First-principles data

Ba2Au3Zn4Al [P-4m2] was studied in r²SCAN, where its N(E) within ~0.4 eV of EF equals 0.469 states/eV per atom.
N substituting for O (site 2 of 4) in CaTiGe2O7 [C2] (1 in 21) was studied in r²SCAN, where its substitution energy E_sub equals 4.73 eV.
Within SG4, the (10-11) surface of Ti [P6/mmm] (11.4 Å film) is found to have a N(E) within ~0.2 eV of EF of 1.458 states/eV per atom.
GeS [Amm2] was studied in HSE06, where its calculated electronic band gap equals 0.00 eV. Measurements on GeS (phase not stated) find a band gap of 1.65 eV (direct).
Within HSE06, Ti₃VC₃N [Cm] is found to have a calculated electronic band gap of 0.00 eV.
YCu₄AlGa [I-4m2] was studied in vdW-DF-C09 (remark: doubtful: it includes the strain energy of another functional's geometry), where its E_mix (ref. YCu₄Al₂ and YCu₄Ga₂, both I4/mmm) equals -6.506 meV per atom.
the orthorhombic-I ZrO₂(010) surface [Pbca] (film 5.0 angstroms in thickness) was studied in r2SCAN+rVV10 (remark: doubtful: it includes the strain energy of another functional's geometry), where its specific surface energy equals 1.96 J/m2. When ZrO2 (monoclinic, P21/c) is measured, the mean surface energy is 1.9 J/m² (surface enthalpy, derived from experimental data).
Within PBEsol, Nb_{Al} in AlB₂ [P-3m1] (1/18 substitution) is found to have a N(E) within ~0.4 eV of EF of 0.117 states/eV per atom.